Simulation summary

Q: What does SOGGA11 give for a neutral missing gallium atom (v_Ga) (site 3 of 6) in rhombohedral Ga6InP3As4 (R3m) (42-site supercell)?
A: The calculated widest DOS gap near the Fermi level E_F is 0.371 eV and the calculated gap between the highest occupied and lowest unoccupied levels is 0.000 eV.

Task: estimate the r²SCAN result for tetragonal Pt2FeTi (P4/mmm) (remark: doubtful).
Answer: cell parameter a 3.872 Å and c-axis length 3.832 Å

Task: estimate the HSE result for a neutral missing lanthanum atom (v_La) in tetragonal Pd3La2MgAs4 (P-4m2) (40-site supercell).
Answer: N(E) within ~0.4 eV of E_F 0.297 states/eV per atom

Task: estimate the GGA-PBEsol result for a hafnium-on-nickel substitution (Hf_Ni) in hexagonal barium nickel trioxide (BaNiO3) (P6_3mc) (on 1 of 6 sublattice sites).
Answer: cell parameter a 5.649 Å, c-axis length 4.880 Å, ⟨d⟩ from the doped site to its 6 NNs 2.070 Å and relative change in mean atomic volume 4.094 %

Q: What does r²SCAN give for a neutral missing aluminum atom (v_Al) in rhombohedral Al3CuNb2 (R-3m) (24-atom supercell, elemental reference states)?
A: The formation energy E_f is 3.21 eV.

Task: estimate the r²SCAN result for a ruthenium-on-rhodium substitution (Ru_Rh) in cubic RhSrKH6 (F-43m) (on 1 of 8 sublattice sites).
Answer: cell parameter a 7.742 Å, ⟨d⟩ from the doped site to its 6 NNs 1.713 Å and relative change in mean atomic volume 0.394 %

Task: estimate the r²SCAN result for a neutral missing iridium atom (v_Ir) (next to 8 Al and 2 Pt) in tetragonal Al8CuPtIr2 (P422) (24-atom supercell, elemental reference states).
Answer: formation energy E_f 1.94 eV

Q: What does r²SCAN give for a gold-on-zinc substitution (Au_Zn) (next to 4 Ag and 8 Zn) in tetragonal Zn5Ag4 (I4/mmm) (on 1 of 15 sublattice sites) (remark: doubtful)?
A: The N(E) within ~0.4 eV of E_F is 0.247 states/eV per atom.

Task: estimate the GGA-PBEsol result for the (010) surface of Rb2CaBr4 (C2/m) (10.8 Å film).
Answer: γ_surf 0.27 J/m^2

Q: What does HSE give for a neutral Pt vacancy (next to 6 Al and 3 U) in UPtAl (P-62m) (27-atom cell, from the pure elements) (remark: doubtful: it includes the strain energy of another functional's geometry)?
A: The formation energy E_f is 4.79 eV.

Task: estimate the GGA-PBEsol result for Pb substituting for Ag in AgInSe2 (R-3m) (1 in 7).
Answer: N(E) within ~0.4 eV of E_F 0.192 states/eV per atom

Task: estimate the HSEsol result for hexagonal Ga3Rh2La3 (P-62m).
Answer: calculated energy band gap 0.00 eV